Simulation summary

Formula	System	Theory	Remark	Relaxation volume in charge state 0 [Å³]	Rate of change of formation energy with (001) in-plane biaxial tensile strain at charge 0 [meV/%]	Strain derivative of the defect formation energy under uniaxial tension along [100], charge state 0 [meV/%]
alpha-aluminium oxide	substitutional scandium on the aluminum site (Sc_{Al}), minimum-energy configuration at every charge state	HSE06	not checked against measurements	7.8	-220	-77